rhombohedral Li6ZnV3O3H6F23 in R3 | derived from DFT (r²SCAN) | starting DFT (r2SCAN) gap for G0W0 3.83 eV
tetragonal PtS in P4_2/m | derived from DFT (r²SCAN) | starting DFT (r2SCAN) gap for G0W0 0.48 eV
monoclinic Cs2PbSn in C2/c, start: r²SCAN | derived from DFT (r²SCAN) | starting DFT (r2SCAN) gap for G0W0 1.20 eV
trigonal VAs2O6 in P-31m, start: r²SCAN | DFT (r²SCAN) | starting DFT (r2SCAN) gap for G0W0 0.71 eV
tetragonal Ag2MgSiS4 in I-42m | derived from DFT (r²SCAN) | starting DFT (r2SCAN) gap for G0W0 1.98 eV
monoclinic Cs5Li3Al6TiF30 in Cm | derived from DFT (r²SCAN) | starting DFT (r2SCAN) gap for G0W0 5.33 eV
AlTaO4 in C2/m | derived from DFT (r²SCAN) | starting DFT (r2SCAN) gap for G0W0 4.64 eV
cubic Ni2MoO4 in Fd-3m, start: r²SCAN | DFT (r²SCAN) | starting DFT (r2SCAN) gap for G0W0 0.84 eV
triclinic perovskite BiNiO3, start: r²SCAN | DFT (r²SCAN) | starting DFT (r2SCAN) gap for G0W0 0.61 eV
orthorhombic Mg2AsN3 in Cmc2_1 | derived from DFT (r²SCAN) | starting DFT (r2SCAN) gap for G0W0 3.31 eV
triclinic Cs10Rb2TiPb5Sn3S4 in P1, start: r²SCAN | derived from DFT (r²SCAN) | starting DFT (r2SCAN) gap for G0W0 0.95 eV
orthorhombic K6OSe2 in Cmce, start: r²SCAN | derived from DFT (r²SCAN) | starting DFT (r2SCAN) gap for G0W0 1.53 eV
monoclinic Rb12GaGe4NbS18 in Cm, start: r²SCAN | derived from DFT (r²SCAN) | starting DFT (r2SCAN) gap for G0W0 0.93 eV
Cs2ZnGe4S10 in I-4, start: r²SCAN | derived from DFT (r²SCAN) | starting DFT (r2SCAN) gap for G0W0 3.09 eV
cubic Pb7SnTe8 in Fm-3m | derived from DFT (r²SCAN) | starting DFT (r2SCAN) gap for G0W0 0.62 eV
Mg3Al3N5 in R3m | derived from DFT (r²SCAN) | starting DFT (r2SCAN) gap for G0W0 2.13 eV
hexagonal LiNO3 in P6_322 | derived from DFT (r²SCAN) | starting DFT (r2SCAN) gap for G0W0 2.59 eV
orthorhombic Y2CuFeO5 in Pmn2_1, start: r²SCAN | DFT (r²SCAN) | starting DFT (r2SCAN) gap for G0W0 0.98 eV
orthorhombic K2AgVS4 in Fddd | derived from DFT (r²SCAN) | starting DFT (r2SCAN) gap for G0W0 1.58 eV
tetragonal Li3Cd8VS12 in P-4, start: r²SCAN | derived from DFT (r²SCAN) | starting DFT (r2SCAN) gap for G0W0 0.72 eV
tetragonal AgHgF2 in I4/mmm | derived from DFT (r²SCAN) | starting DFT (r2SCAN) gap for G0W0 0.39 eV
orthorhombic SnWO4 in Pnna | derived from DFT (r²SCAN) | starting DFT (r2SCAN) gap for G0W0 1.79 eV
triclinic Cs4Ag2VPS8 in P-1 | derived from DFT (r²SCAN) | starting DFT (r2SCAN) gap for G0W0 1.71 eV
triclinic (NH4)2Rb3Al4TaF22 in P1 | derived from DFT (r²SCAN) | starting DFT (r2SCAN) gap for G0W0 3.05 eV